Computed values

At the TPSS level, BiLiCa in I4/mmm shows a density of states within about 0.2 eV of the Fermi level of 0.314 states/eV per atom.
At the DFT-HSE06 level, AgRu in P3m1 (in the unit cell of RuIr) shows a density of states within about 0.2 eV of the Fermi level of 0.643 states/eV per atom.
At the DFT (LDA) level, SnCu5 in C2 shows a density of states within about 0.2 eV of the Fermi level of 0.288 states/eV per atom.
According to SCAN+rVV10, inverse Heusler CoFe2Si has a density of states within about 0.2 eV of the Fermi level of 0.344 states/eV per atom, a mean Fermi velocity of 4.606 10⁵ m/s, a spin polarisation near the Fermi level of 55.11 % and a largest spin moment on one atom of 2.769 μB.
According to optB88-vdW, RuNbSi in I4mm has a density of states within about 0.2 eV of the Fermi level of 0.653 states/eV per atom and a mean Fermi velocity of 3.672 10⁵ m/s.
At the WC level, Ga2SbSe in R-3m shows a density of states within about 0.2 eV of the Fermi level of 0.366 states/eV per atom and a mean Fermi velocity of 9.953 10⁵ m/s.
At the DFT (LDA) level, Ga2Ti3Hf in P-3m1 shows a density of states within about 0.2 eV of the Fermi level of 1.083 states/eV per atom.
According to TM, Hf3TiPd2 in P4mm (-0.8% biaxial strain in the (001) plane) has a density of states within about 0.2 eV of the Fermi level of 0.668 states/eV per atom, an energy relative to the unstrained cell of 0.798 meV/atom and a mean in-plane stress, positive in tension of -0.876 GPa.
At the MS1 level, Bi3GaMn2 in P-4m2 shows a density of states within about 0.2 eV of the Fermi level of 0.563 states/eV per atom, a spin polarisation near the Fermi level of -35.45 % and a largest spin moment on one atom of 3.985 μB.
At the DFT (LDA) level, MoTa2Si6 in C222 shows a density of states within about 0.2 eV of the Fermi level of 0.319 states/eV per atom.
According to vdW-DF3-opt2, AuTiHf in P4/nmm has a density of states within about 0.2 eV of the Fermi level of 0.437 states/eV per atom.
According to DFT-PBEsol, NiFe2Mo in P4/mmm (2.5 GPa) has a density of states within about 0.2 eV of the Fermi level of 0.897 states/eV per atom, a mean Fermi velocity of 2.608 10⁵ m/s, a spin polarisation near the Fermi level of -27.31 % and a largest spin moment on one atom of 1.034 μB.
According to HSEsol+SOC, MoTiCN in P4mm (in the unit cell of TiNbCN) has a density of states within about 0.2 eV of the Fermi level of 0.425 states/eV per atom.
At the DFT-PBEsol level, CaGeN in P4/nmm (uniaxial [001] strain of +2%) shows a density of states within about 0.2 eV of the Fermi level of 0.174 states/eV per atom, an energy relative to the unstrained cell of 4.833 meV/atom and a uniaxial stress, positive in tension of 4.795 GPa.
According to LDA+SOC, Cu2SnS3 in Imm2 (at 6 GPa) has a density of states within about 0.2 eV of the Fermi level of 0.046 states/eV per atom.
At the r²SCAN+D3(BJ)+SOC level, AgTi2ZrN in P4/mmm (uniaxially strained by +2% along [110], zero transverse strain) shows a density of states within about 0.2 eV of the Fermi level of 0.787 states/eV per atom, an energy relative to the unstrained cell of 5.414 meV/atom and a uniaxial stress, positive in tension of 5.725 GPa.
According to DFT-r2SCAN, fluorite-type Al2Pt (uniaxial [111] strain of -2.4%) has a density of states within about 0.2 eV of the Fermi level of 0.375 states/eV per atom, a mean Fermi velocity of 10.29 10⁵ m/s, an energy relative to the unstrained cell of 3.977 meV/atom and a uniaxial stress, positive in tension of -3.070 GPa.
At the optB88-vdW level, Sc4GeSe2S in P2/m shows a density of states within about 0.2 eV of the Fermi level of 0.436 states/eV per atom.
According to DFT-PBEsol, In4PN2Sb in P-4m2 has a density of states within about 0.2 eV of the Fermi level of 0.259 states/eV per atom, a shear modulus (Hill average) of 15.07 GPa, a Young's modulus (Hill average) of 42.47 GPa, an elastic constant C11 of 92.01 GPa, an elastic constant C12 of 77.18 GPa and an elastic constant C13 of 67.76 GPa.
At the TPSS level, ZnRu4La2Ge3 in P-4m2 shows a density of states within about 0.2 eV of the Fermi level of 0.469 states/eV per atom.
At the DFT-HSE06 level, PtMoHfS6 in P3m1 shows a density of states within about 0.2 eV of the Fermi level of 0.095 states/eV per atom.
At the rev-vdW-DF2 level, PtRh3 in Cmmm shows a density of states within about 0.2 eV of the Fermi level of 1.578 states/eV per atom, a mean Fermi velocity of 3.977 10⁵ m/s and an energy relative to the I4/mmm structure of 13.26 meV/atom.
At the DFT-PBEsol level, Si5C3 in R3m (uniaxial [0001] strain of -2%) shows a density of states within about 0.2 eV of the Fermi level of 0.171 states/eV per atom, an energy relative to the unstrained cell of 3.927 meV/atom and a uniaxial stress, positive in tension of -4.217 GPa.
According to WC, InTi2ScC in P4/mmm has a density of states within about 0.2 eV of the Fermi level of 0.681 states/eV per atom.
According to DFT-r2SCAN, SnIrSe4 in C2/m (biaxially strained by +1.6% in the (100) plane) has a density of states within about 0.2 eV of the Fermi level of 0.625 states/eV per atom.
At the DFT (LDA) level, BiNiHf in F-43m shows a density of states within about 0.2 eV of the Fermi level of 0.614 states/eV per atom and a mean Fermi velocity of 4.685 10⁵ m/s.
At the DFT-PBEsol level, Al4Se3O2 in C2/m shows a density of states within about 0.2 eV of the Fermi level of 0.208 states/eV per atom, a shear modulus (Hill average) of 35.02 GPa, a Young's modulus (Hill average) of 91.39 GPa, a Poisson's ratio (Hill average) of 0.305, a longitudinal speed of sound in a polycrystal of 5.370 km/s and a transverse speed of sound in a polycrystal of 2.844 km/s.
According to HSEsol+SOC, Al7Pt in P2/m has a density of states within about 0.2 eV of the Fermi level of 0.256 states/eV per atom.
At the DFT-PBEsol level, MnAlSi in I4/mmm shows a density of states within about 0.2 eV of the Fermi level of 0.802 states/eV per atom, an elastic constant C11 of 254.1 GPa, an elastic constant C12 of 98.15 GPa, an elastic constant C13 of 92.77 GPa, an elastic constant C33 of 237.2 GPa and an elastic constant C44 of -15.05 GPa.
According to optB88-vdW, Al6ScY2 in P6/mmm has a density of states within about 0.2 eV of the Fermi level of 0.391 states/eV per atom.
According to DFT-HSE06, AuLa2O2 in I4/mmm has a density of states within about 0.2 eV of the Fermi level of 0.239 states/eV per atom.
At the DFT (LDA) level, SnAuSb in P3m1 (6 GPa) shows a density of states within about 0.2 eV of the Fermi level of 0.396 states/eV per atom and a mean Fermi velocity of 11.95 10⁵ m/s.